First-principles data

| Compound | System | Functional | Remark | Result |
|---|---|---|---|---|
| hydroxylated (-111) surface of monoclinic ZrO2, with 4.5 bridging OH groups per nm² | reaction [C4H8O]H* + HfCl4 → [C4H8O]HfCl3* + HCl at a full inhibitor layer of butanal (bound by butanal + H* → C4H9O*; 3.0 per nm²), supercell area 1.33 nm², p_gas = 10 Pa | transition-state theory on optB88-vdW//r2SCAN+rVV10 | not checked against measurements; an unconfirmed saddle; with estimated vibrations | activation energy for reaction out of the adsorbed state from the Arrhenius equation at 250 °C 0.23 eV; log10(k/s⁻¹) from the adsorbed state at 250 °C 10.9; log10 of the fraction of impinging molecules that react at 250 °C 0.0 |
| amorphous Al2O3 surface bearing 7.2 OH groups per nm² | reaction Mo(cht)(CO)3 → Mo(cht)(CO)2* + CO (Mo(cht)(CO)3 = tricarbonyl(cycloheptatriene)molybdenum) at a full inhibitor layer of acetylacetone (enol) (bound by Hacac + OH* → C5H7O2* + H2O; 3.6 per nm²), less one molecule per cell,, supercell area 1.11 nm², p_gas = 10 Pa | transition-state theory on optB88-vdW//r2SCAN+rVV10 | not checked against measurements; a lower path may exist; an unconfirmed saddle; one patch of a glass that a learned potential made; the slab has a lower form; with estimated vibrations | activation energy for reaction out of the adsorbed state from the Arrhenius equation at 250 °C 2.78 eV; log10(k/s⁻¹) from the adsorbed state at 250 °C -14.9; base-10 logarithm of the reverse rate coefficient in s⁻¹ at 250 °C 10.3; log10 of the fraction of impinging molecules that react at 250 °C -25.3 |
| TiN (100), bare | reaction [C4H7O]* + Ru(PhEt)(Et-chd) → [C4H7O]Ru(PhEt)* + Et-chd (Ru(PhEt)(Et-chd) = (1-ethyl-1,4-cyclohexadiene)(ethylbenzene)ruthenium) at a full inhibitor layer of butanal (bound by butanal → C4H7O* + ½ H2; 5.6 per nm²), less one molecule per cell,, supercell area 1.78 nm², p_gas = 10 Pa | transition-state theory on optB88-vdW//r2SCAN+rVV10 | not checked against measurements; from a constrained structure, not a true saddle; the true top may be higher; with estimated vibrations | activation energy for reaction out of the adsorbed state from the Arrhenius equation at 250 °C 2.76 eV; log10(k/s⁻¹) from the adsorbed state at 250 °C -12.7; log10 of the fraction of impinging molecules that react at 250 °C -24.0 |
| bare W(110) slab | reaction Hf(NMe2)4 → C8H23HfN4* + H* (by C-H scission; Hf(NMe2)4 = tetrakis(dimethylamido)hafnium) at a full inhibitor layer of 1,3-dimethylimidazol-2-ylidene (bound by IMe → C5H7N2* + ½ H2; 3.4 per nm²), supercell area 1.48 nm², p_gas = 10 Pa | transition-state theory on rev-vdW-DF2//r2SCAN+rVV10 | not checked against measurements; with estimated vibrations | activation energy for reaction out of the adsorbed state from the Arrhenius equation at 250 °C 1.49 eV; log10(k/s⁻¹) from the adsorbed state at 250 °C -5.8; base-10 logarithm of the reverse rate coefficient in s⁻¹ at 250 °C 6.6; log10 of the fraction of impinging molecules that react at 250 °C -20.3 |
| Cu2O(100) with 5.6 bridging OH per nm² (a model of copper's native oxide) | reaction [C4H9O3P]H* + Hf(NMe2)4 → [C4H9O3P]Hf(NMe2)3* + HNMe2 (Hf(NMe2)4 = tetrakis(dimethylamido)hafnium) at a full inhibitor layer of butylphosphonic acid (bound by BuPO3H2 + OH* → PC4H10O3* + H2O; 5.6 per nm²), less one molecule per cell,, 1.43 nm² cell, gas at 10 Pa | transition-state theory on optB88-vdW//r2SCAN+rVV10 | not checked against measurements; a higher saddle may lie on the way; a surface atom is drawn up, over an unknown barrier; from a constrained structure, not a true saddle; includes a rearrangement of the surface; the reference layer relaxed to a lower form; the top may be a constrained point on the way into the layer; with estimated vibrations | activation energy for reaction out of the adsorbed state from the Arrhenius equation at 250 °C 2.40 eV; log10(k/s⁻¹) from the adsorbed state at 250 °C -13.2; log10 of the fraction of impinging molecules that react at 250 °C -23.7 |
| amorphous SiO2 surface bearing 4.1 OH groups per nm² | reaction O-H* + SiH3(nBu) → O-SiH2(nBu)* + H2 (SiH3(nBu) = butylsilane), supercell area 1.45 nm², p_gas = 10 Pa | transition-state theory on optB88-vdW//r2SCAN+rVV10 | r2SCAN+rVV10 missed its lab check on sticking probabilities; one patch of a glass that a learned potential made; the slab has a lower form | activation energy for reaction out of the adsorbed state from the Arrhenius equation at 250 °C 1.37 eV; log10(k/s⁻¹) from the adsorbed state at 250 °C -2.0; base-10 logarithm of the reverse rate coefficient in s⁻¹ at 250 °C -12.7; log10 of the fraction of impinging molecules that react at 250 °C -11.3 |
| amorphous Ta2O5 surface bearing 4.7 OH groups per nm² | reaction C2H3O2* + H2O → AcOH + OH* at a full inhibitor layer of acetic acid (bound by AcOH + OH* → C2H3O2* + H2O; 3.9 per nm²), supercell area 1.27 nm², p_gas = 10 Pa | transition-state theory on ωB97M-V//r2SCAN+rVV10 | r2SCAN+rVV10 missed its lab check on layers' densities and losses; includes a rearrangement of the surface; one patch of a glass that a learned potential made; the reference surface relaxed to a lower form; the slab has a lower form | activation energy for reaction out of the adsorbed state from the Arrhenius equation at 250 °C 0.22 eV; log10(k/s⁻¹) from the adsorbed state at 250 °C 10.5 |
| Si(100)-(2×1):H with one H per dimer atom | reaction Si-H* + SiH3(NSi2H6) → Si-SiH3* + disilazane, supercell area 1.18 nm², p_gas = 10 Pa | transition-state theory on r2SCAN+rVV10 | this method missed its lab check on sticking probabilities | activation energy for reaction out of the adsorbed state from the Arrhenius equation at 250 °C 1.71 eV; log10 of the attempt frequency for reaction from the adsorbed state in s⁻¹ at 250 °C 11.9; log10(k/s⁻¹) from the adsorbed state at 250 °C -4.6; base-10 logarithm of the reverse rate coefficient in s⁻¹ at 250 °C -1.7; log10 of the fraction of impinging molecules that react at 250 °C -18.5 |
| bare Mo(110) slab | reaction Hf(NMe2)4 → Hf(NMe2)3* + NMe2* (Hf(NMe2)4 = tetrakis(dimethylamido)hafnium) at a full inhibitor layer of acetic acid (bound by AcOH → C2H3O* + O* + ½ H2; 3.9 per nm²), supercell area 1.54 nm², p_gas = 10 Pa | transition-state theory on rev-vdW-DF2//r2SCAN+rVV10 | not checked against measurements; an unconfirmed saddle; with estimated vibrations | activation energy for reaction out of the adsorbed state from the Arrhenius equation at 250 °C 0.77 eV; log10(k/s⁻¹) from the adsorbed state at 250 °C 1.6; base-10 logarithm of the reverse rate coefficient in s⁻¹ at 250 °C -0.2; log10 of the site-normalised forward rate (s⁻¹) at 250 °C, reverse step neglected -7.2 |
| bare Ru(0001) slab | reaction SiMe2Cl2 → C2H5Cl2Si* + H* (by C-H scission; SiMe2Cl2 = dichlorodimethylsilane), supercell area 1.01 nm², p_gas = 10 Pa | transition-state theory on rev-vdW-DF2//r2SCAN+rVV10 | this method missed its lab check on sticking probabilities | activation energy for reaction out of the adsorbed state from the Arrhenius equation at 250 °C 0.37 eV; log10(k/s⁻¹) from the adsorbed state at 250 °C 8.4; base-10 logarithm of the reverse rate coefficient in s⁻¹ at 250 °C 4.0; log10 of the fraction of impinging molecules that react at 250 °C -2.4 |
| (0001) surface of β-Si3N4 with 6.0 OH and 6.0 NH groups per square nanometre | reaction O-H* + HfCl4 → O-HfCl3* + HCl at a full inhibitor layer of (dimethylamino)trimethylsilane (bound by SiMe3(NMe2) + H* → SiC3H9* + C2H7N; 2.0 per nm²), less one molecule per cell,, supercell area 1.50 nm², p_gas = 10 Pa | transition-state theory on HSE06-D3(BJ)//r2SCAN+rVV10 | not checked against measurements; from a constrained structure, not a true saddle; the slab has a lower form; with estimated vibrations | activation energy for reaction out of the adsorbed state from the Arrhenius equation at 250 °C 1.59 eV; log10(k/s⁻¹) from the adsorbed state at 250 °C -2.2; log10 of the fraction of impinging molecules that react at 250 °C -1.2 |
| bare Cu(111) slab | reaction RuO4 → RuO3* + O* at a full inhibitor layer of (dimethylamino)dimethyl(octyl)silane (bound by SiMe2(nOct)(NMe2) → SiC12H28N* + ½ H2; 1.3 per nm²), less one molecule per cell,, supercell area 1.48 nm², p_gas = 10 Pa | transition-state theory on r2SCAN+rVV10 | not checked against measurements; with estimated vibrations | activation energy for reaction out of the adsorbed state from the Arrhenius equation at 250 °C 0.81 eV; log10 of the attempt frequency for reaction from the adsorbed state in s⁻¹ at 250 °C 13.2; log10(k/s⁻¹) from the adsorbed state at 250 °C 5.4; base-10 logarithm of the reverse rate coefficient in s⁻¹ at 250 °C 9.9; log10 of the site-normalised forward rate (s⁻¹) at 250 °C, reverse step neglected 4.2 |
| amorphous HfO2 surface bearing 6.7 OH groups per nm² | reaction HfCl4 → HfCl3* + Cl* at a full inhibitor layer of HCOOH (bound by HCOOH + OH* → CHO2* + H2O; 6.7 per nm²), less one molecule per cell,, supercell area 1.19 nm², p_gas = 10 Pa | transition-state theory on ωB97M-V//r2SCAN+rVV10 | not checked against measurements; from a constrained structure, not a true saddle; one patch of a glass that a learned potential made; with estimated vibrations | activation energy for reaction out of the adsorbed state from the Arrhenius equation at 250 °C 0.70 eV; log10(k/s⁻¹) from the adsorbed state at 250 °C 6.0; log10 of the site-normalised forward rate (s⁻¹) at 250 °C, reverse step neglected 4.1 |
| amorphous MoO3 with 4.1 OH/nm² (model of the native oxide on Mo) | reaction O-H* + Hf(NMe2)4 → O-Hf(NMe2)3* + HNMe2 (Hf(NMe2)4 = tetrakis(dimethylamido)hafnium) at a full inhibitor layer of acetic acid (bound by AcOH + OH* → C2H3O2* + H2O; 4.1 per nm²), less one molecule per cell,, supercell area 1.46 nm², p_gas = 10 Pa | transition-state theory on rev-vdW-DF2//r2SCAN+rVV10 | not checked against measurements; a structure isn't fully relaxed; from a constrained structure, not a true saddle; its electronic state is in doubt; one patch of a glass that a learned potential made; the reference layer relaxed to a lower form; the true top may be higher; with estimated vibrations | activation energy for reaction out of the adsorbed state from the Arrhenius equation at 250 °C 0.19 eV; log10(k/s⁻¹) from the adsorbed state at 250 °C 11.3; base-10 logarithm of the reverse rate coefficient in s⁻¹ at 250 °C 3.3 |
| amorphous WO3 with 4.1 OH per nm² (a model of tungsten's native oxide) | reaction O-H* + Ru(tmm)(CO)3 → O-Ru(CO)3(tmm·H)* (Ru(tmm)(CO)3 = tricarbonyl(trimethylenemethane)ruthenium), 1.46 nm² cell, gas at 10 Pa | transition-state theory on ωB97M-V//r2SCAN+rVV10 | r2SCAN+rVV10 missed its lab check on sticking probabilities; one patch of a glass that a learned potential made | activation energy for reaction out of the adsorbed state from the Arrhenius equation at 250 °C 0.81 eV; log10(k/s⁻¹) from the adsorbed state at 250 °C 4.8; base-10 logarithm of the reverse rate coefficient in s⁻¹ at 250 °C 1.1; log10 of the site-normalised forward rate (s⁻¹) at 250 °C, reverse step neglected -2.2 |
| amorphous TiO2 surface bearing 4.1 OH groups per nm² | reaction O-H* + HfCl4 → O-HfCl3* + HCl at a full inhibitor layer of trimethoxy(propyl)silane (bound by Si(nPr)(OMe)3 + H* → SiC5H13O2* + CH4O; 2.0 per nm²), supercell area 1.46 nm², p_gas = 10 Pa | transition-state theory on ωB97M-V//r2SCAN+rVV10 | not checked against measurements; from a constrained structure, not a true saddle; one patch of a glass that a learned potential made; the rate leaves out the wait in a deeper state, so may be far too fast; the top may be a constrained point on the way into the layer; with estimated vibrations | activation energy for reaction out of the adsorbed state from the Arrhenius equation at 250 °C 1.04 eV; log10(k/s⁻¹) from the adsorbed state at 250 °C 3.5; log10 of the fraction of impinging molecules that react at 250 °C -0.2 |